[Ru(C3H4N2)2(H2O)4]3+ cation in aqueous media, octahedral, doublet, ligand bound by 2 ring N, protonated at ring N ×2; ligand, in any protonation state: imidazole
functional: ωB97M-V/SMD//B3LYP-D4 with no outer waters
Wiberg bond order from Ru to the ligand's ring N: 0.55
lowest Wiberg bond order from Ru to water: 0.31
highest Wiberg bond order from Ru to water: 0.33

rock-salt TiC Σ17 (223)[1-10] symmetric tilt grain boundary
functional: PBEsol
remark: not checked against measurements; a lower structure may exist
grain boundary energy: 1.911 J/m²

reaction TiCpCl3* + Al(CH3)3* → Al(CH3)3Cl* + TiCpCl2* on Al-terminated Al3Ti(110)
functional: RPBE//rev-vdW-DF2
remark: this method puts whole depositions too far uphill
reaction energy (each species adsorbed separately): -0.39 eV

native oxide of molybdenum, modeled as amorphous MoO3 with 4.1 OH per nm², H2 adsorbed, 1.46 nm² of surface per supercell
functional: HSE06-D3(BJ)//r²SCAN+rVV10
remark: not checked against measurements; one patch of a glass that a learned potential made
molecular adsorption energy (negative if bound): -0.16 eV

amorphous HfO2 sandwiched between two Ru(0001) electrodes, Ru atom (bonded to 1 O at 2.42 Å and 9 Ru at 2.56 to 2.84 Å; in the electrode's outer plane) in a stack
functional: r²SCAN
remark: one small model of the interface; the stack has a lower, rebuilt form
Bader charge of Ru (ground state): 0.01 e

an isolated pair of neutral Y and Ba atoms, lowest electronic state found, relative to the separate atoms
functional: scalar-relativistic ωB97M-V
remark: not checked against measurements
interaction energy (2.4 Å apart): 1.568 eV
interaction energy (2.6 Å apart): 0.749 eV
interaction energy (2.8 Å apart): 0.371 eV

fluorine-passivated Si(100)-2×1 surface with a single F on every dimer atom, Si atom (in Cl2HSi; bonded to H and 2 Cl, and to F of the surface) of reacted SiHCl3 (split into Cl2FHSi (with F from the slab, with no bond to the surface) and Cl (on Si)), adsorbed at a surface density of 0.85 × 10¹⁴ per cm²
functional: PBEsol ΔSCF on r²SCAN+rVV10 geometries
remark: its lab check passed, but had no case like this; other products may be lower
core-level Si 2p3/2 binding energy (from the vacuum level of the adsorbate-free surface, calibrated to one measured line): 108.78 eV
core-level Si 2p3/2 binding-energy shift (relative to the substrate's own line): 3.15 eV

amorphous phase of In-Ga-Zn-O with 1:1:4 cation stoichiometry, Zn atom (neighbours O at 1.93, 1.96 and 2.02 Å; nearest metal Zn at 2.99 Å; 2.16 Å from the defect) at an O vacancy (charge +1; the missing O was bonded to 1 In, 1 Ga and 2 Zn; nearest metals Ga at 1.8 Å, Zn at 2.2 Å, In at 2.5 Å, Zn at 2.6 Å and Zn at 3.2 Å)
functional: r²SCAN
remark: a learned potential made the glass; this form is never the stable one in HSE06
net s spin on the atom (in its PAW sphere): 0.020 electrons
net p spin on the atom (in its PAW sphere): 0.020 electrons
net d spin on the atom (in its PAW sphere): 0.006 electrons

the reaction CH2C(C)N* → CH2CC* + N* on Al-terminated Al3Ta(110)
functional: rev-vdW-DF2
C-N distance in the transition state (breaking bond): 2.30 Å
magnitude of the transition state's imaginary frequency (rigid slab): 302 cm-1
net Bader charge on the adsorbate in the transition state: -3.45 e
zero-point correction to the forward barrier: -0.09 eV

Ga2O3 with an amorphous structure, O atom (bonded to 3 Ga; 3.42 Å from the defect) at an O vacancy holding one H (charge -1; as H on metal; the missing O was bonded to 3 Ga; nearest metals Ga at 1.7 Å, Ga at 1.8 Å, Ga at 2.5 Å, Ga at 3.0 Å and Ga at 3.7 Å)
functional: r²SCAN
remark: not checked against measurements; a learned potential made the glass; metals trap two of the electrons, and in HSE06 such forms are almost never as stable as charge +1; without the cell's charged background, about 0.2 eV higher per unit of positive charge; with the core hole its sign may differ
initial-state O 1s binding-energy shift (relative to its element's mean in the defect-free film): -0.21 eV
initial-state O 1s binding-energy shift (relative to the same atom without the defect): -0.01 eV

amorphous Ga-Zn oxide (Ga:Zn = 1:1), Ga atom (bonded to 4 O at 1.83 to 1.88 Å), defect-free, quenched sample 1
functional: LAK on r²SCAN geometries
remark: such values missed their lab check; a learned potential made the glass
quadrupole coupling C_Q of ⁷¹Ga: 20.4 MHz

WZ-ZnO(10-10) (clean surface + 17.9 H_ads per nm²), periodic surface cell, 1.34 nm² in area
functional: HSE06//r²SCAN+rVV10
remark: a rebuilt layer, which a real surface needn't reach
shift of the vacuum level from the unmodified surface (against the potential deep in the slab): 0.07 eV

[Ru(H2O)6]²⁺ + C2H3O2⁻ = [Ru(C2H3O2)(H2O)5]⁺ + H2O (aqueous), ligand, in any protonation state: acetate
functional: PBE0-D3(BJ)/SMD//B3LYP-D4 with 12 explicit outer waters
remark: the same calculation in ωB97M-V/SMD missed its lab check; the method's mean absolute error on like measurements is 2.2 log units; a structure keeps a stray imaginary mode
log10 of the binding constant at 25 °C: 4.2

MgO (No. 225), Nb incorporated on the Mg sublattice, lowest-energy structure taken separately for each charge
functional: HSE06
remark: not checked against measurements
transition level above valence band (+2/+1): 3.64 eV
pressure coefficient of the transition level's height above the valence band (+2/+1): -9 meV/GPa
pressure coefficient of the transition level's depth below the conduction band (+2/+1): 73 meV/GPa

H-covered Si(001)-2×1, reaction GeH3SiH3(g) + H* → SiH3* + GeH4(g) (exchange with a surface group; the two bonds swap partners) at a surface Ge atom next to Ge, 2.36 nm² cell
functional: HSE06-D3(BJ)//r²SCAN+rVV10 with a ωB97M-V cluster correction
remark: not checked against measurements
adsorption energy before reaction (negative if bound): -0.49 eV
reaction energy (from the separated reactants to the separated products): -0.35 eV
reaction energy (from the separated reactants to the adsorbed products, before desorption): -0.58 eV
desorption energy of the gaseous product: 0.23 eV

zinc-blende BP (F-43m), Sb on B's site
functional: DD-RSH-CAM
zero phonon line (hole capture at charge +1): 1.07 eV
relaxation energy (hole capture at charge +1): 0.06 eV
emission peak if radiative (hole capture at charge +1): 1.01 eV
emission width at 300 K (hole capture at charge +1): 0.13 eV